Computed values

The etch step (*Ge)GeH2F + HCl(g) → *GeH + GeH2ClF(g) (HCl breaking the last Ge-Ge back bond) on slab of Ge(111) whose top-layer atoms are each capped with one H (1.25 nm² surface cell) was studied in transition-state theory on HSE06-D3(BJ)//r2SCAN+rVV10 (remark: r2SCAN+rVV10 missed its lab check on barriers), where its log₁₀[r(1 Torr, 25 °C)/s⁻¹] for reaction from the gas phase (r per free site) equals -16.9, its log₁₀[r(1 Torr, 250 °C)/s⁻¹] for reaction from the gas phase (r per free site) equals -8.5, its log₁₀[r(1 Torr, 600 °C)/s⁻¹] for reaction from the gas phase (r per free site) equals -3.9, its log10 of the forward rate constant (s⁻¹) at 25 °C, starting from the adsorbed reactant equals -12.8, its log10 of the forward rate constant (s⁻¹) at 250 °C, starting from the adsorbed reactant equals -2.2 and its log10 of the forward rate constant (s⁻¹) at 600 °C, starting from the adsorbed reactant equals 3.4.

Within transition-state theory on r2SCAN+rVV10, the etch step (*O)2SiCl2 + Cl2(g) → (*O)SiCl3 + *OCl (Cl2 breaking the Si-O back bond; once the site has reacted with 1 HCl) on low-cristobalite SiO₂(101) surface with 4.9 Cl per 100 Å² (1.63 nm² surface cell) (remark: this method missed its lab check on barriers; a lower path may exist) is found to have a log₁₀[r(1 Torr, 25 °C)/s⁻¹] for reaction from the gas phase (r per free site) of -38.8, a log₁₀[r(1 Torr, 250 °C)/s⁻¹] for reaction from the gas phase (r per free site) of -21.3, a log₁₀[r(1 Torr, 600 °C)/s⁻¹] for reaction from the gas phase (r per free site) of -11.9, a log10 of the forward rate constant (s⁻¹) at 25 °C, starting from the adsorbed reactant of -33.3, a log10 of the forward rate constant (s⁻¹) at 250 °C, starting from the adsorbed reactant of -14.1 and a log10 of the forward rate constant (s⁻¹) at 600 °C, starting from the adsorbed reactant of -3.9.